Q: What does rVV10 give for phosphorus substituting for selenium (PSe) in TiNbSe (P4/nmm) (1 in 8)?
A: The DOS near E<sub>F</sub> (about ±0.4 eV) is 0.710 states/eV per atom.

Task: estimate the DFT-PBEsol result for a (001)-oriented surface of distrontium silicate (Sr<sub>2</sub>SiO<sub>4</sub>) (Fddd) (6.4 Å film).
Answer: surface energy 0.7 J m⁻²

Task: estimate the HISS result for the O′3-type Na<sub>3</sub>SbCo<sub>2</sub>O<sub>6</sub>(010) surface (9.1 Å film).
Answer: E<sub>vac</sub> − E<sub>CBM</sub> 1.6 eV

Task: estimate the DFT-PBEsol result for the Sc<sub>2</sub>HfNiCu<sub>2</sub>Al<sub>3</sub>(010) surface (Amm2) (17.9 Å film).
Answer: DOS near E<sub>F</sub> (about ±0.2 eV) 0.611 states/eV per atom

Q: What does DFT-r2SCAN give for the LiGaSi(110) surface (F-43m) (10.3 Å film)?
A: The surface energy is 1.1 J m⁻².

Q: What does DFT-HSE06 give for Ba<sub>2</sub>YS<sub>3</sub> (P-3m1)?
A: The calculated energy band gap is 0.0 eV.

Q: What does PET-OMat-S (machine-learned potential) give for tungsten substituting for vanadium (W<sub>V</sub>) in VAu<sub>3</sub> (Pmmn) (1 in 8)?
A: The ΔE<sub>sub</sub> is 1.8 eV.

Q: What does DFT-r2SCAN give for titanium substituting for iron (TiFe) in Be<sub>12</sub>Fe (I4/mmm) (1 in 4)?
A: The DOS near E<sub>F</sub> (about ±0.4 eV) is 0.176 states/eV per atom, the spin polarisation of the electronic states near the Fermi level is -9.16 %, the net spin magnetization integrated over the cell is 6.477 Bohr magnetons and the largest local spin magnetic moment μ<sub>spin</sub> is 2.566 Bohr magnetons.

Task: estimate the PET-MAD-S 1.6 (machine-learned potential) result for Heusler MgNi<sub>2</sub>In (Fm-3m).
Answer: mean atomic volume 14 Å³/atom

Q: What does optPBE-vdW give for a 2D slab of TeSe<sub>2</sub> (R-3m) (1 layer)?
A: The ionization energy is 5.8 eV.

Task: estimate the DFT-r2SCAN result for Ta2Ru3Rh3 (Pm).
Answer: mean atomic volume 14 Å³/atom

Task: estimate the DFT-HSE06 result for the (101) surface of La5In3 (I4/mcm) (11.0 Å film).
Answer: calculated energy band gap 0.0 eV

Q: What does DFT (LDA) give for a (001) film of RbNaMgO2 (about 9 Å thick (on the ordered crystal's own axes), with Tl for the outermost Rb)?
A: The E<sub>vac</sub> − E<sub>CBM</sub> is 2.3 eV.

Task: estimate the BEEF-vdW result for WCoPt<sub>2</sub> (I4/mmm).
Answer: magnetic moment per atom 0.2 μB per atom

Task: estimate the DFT-r2SCAN result for the Pd<sub>5</sub>Ag(010) surface (Cmmm) (11.7 Å film).
Answer: surface energy 1.7 J m⁻²

Q: What does HISS+SOC give for the MgBi<sub>2</sub>O<sub>6</sub>(001) surface (P4<sub>2</sub>/mnm) (19.6 Å film)?
A: The E<sub>vac</sub> − E<sub>CBM</sub> is 6.2 eV.

Q: What does DD-RSH-CAM give for selenium substituting for chlorine (SeCl) (12-fold site) in Ba<sub>2</sub>SrCl<sub>6</sub> (P-62m) (1 in 36)?
A: The calculated highest occupied to lowest unoccupied eigenvalue gap is 3.410 eV and the net spin magnetization integrated over the cell is 1 Bohr magnetons.

Q: What does HSE03 give for a 2D slab of NbTi<sub>2</sub>Mo<sub>2</sub>S<sub>10</sub> (Cm) (1 layer)?
A: The DOS near E<sub>F</sub> (about ±0.2 eV) is 0.370 states/eV per atom.

Q: What does DFT-HSE06 give for the TiV<sub>4</sub>Cr(010) surface (C2/m) (10.4 Å film) (remark: doubtful: it includes the strain energy of another functional's geometry)?
A: The surface energy is 2.5 J m⁻².

Task: estimate the DFT (LDA) result for TiIn (Pmma) (remark: doubtful).
Answer: ⟨v<sub>F</sub>⟩ 2.007 10⁵ m/s

Q: What does DFT-HSE06 give for Mg2Sc2RhAg3 (I4/mmm)?
A: The DOS near E<sub>F</sub> (about ±0.4 eV) is 0.484 states/eV per atom and the mixing energy relative to Sc<sub>4</sub>RhAg<sub>3</sub> and Mg<sub>4</sub>RhAg<sub>3</sub> in the P4/mmm structure is -5.350 meV per atom.

Q: What does DFT-HSE06 give for the Pd<sub>3</sub>In<sub>2</sub>Sb(110) surface (Cmcm) (12.2 Å film)?
A: The DOS near E<sub>F</sub> (about ±0.2 eV) is 0.364 states/eV per atom.

Q: What does DFT-r2SCAN give for a neutral indium antisite on the antimony site (InSb) (next to 4 In) in In<sub>3</sub>AlAs<sub>2</sub>Sb<sub>2</sub> (Pmm2) (32-atom cell) (remark: doubtful: the moment doesn't fit the electron count, so bands are partly filled on this k-mesh)?
A: The calculated highest occupied to lowest unoccupied eigenvalue gap is 0.000 eV.

Task: estimate the PET-OMat-S (machine-learned potential) result for Y<sub>2</sub>MnSe<sub>2</sub>S<sub>2</sub> (Imma).
Answer: aggregate shear-wave velocity V<sub>S</sub> 2.323 km/s and elastic Debye temperature θ<sub>D</sub> 261.8 K